DFT results

| Compound | System | Functional | Smallest-magnitude principal component of the carbon-13 HFC tensor [MHz] | Intermediate-magnitude principal value of the ¹³C hyperfine tensor [MHz] | ¹³C hyperfine tensor eigenvalue with the largest absolute value [MHz] | Core spin-polarisation contribution to the ¹³C Fermi contact term [MHz] |
|---|---|---|---|---|---|---|
| diamond (C) | Sn_C–v_C complex, charge 0, spin 1, about D3d symmetry, nucleus: C with 4 C at 1.51 to 1.56 Å, 1.51 Å from the atom with the most spin, mean of 12 alike | HSE06 | -3.20 | -4.76 | -5.65 | -0.25 |
| 4H-SiC | Rh_Si center, 4H polytype, charge -2, spin 3/2, on the hexagonal site of Si, about C3v symmetry, nucleus: C with 4 Si at 1.87 to 1.91 Å, 4.79 Å from the atom with the most spin, mean of 3 alike | HSE06 | 2.92 | 2.95 | 4.22 | -0.24 |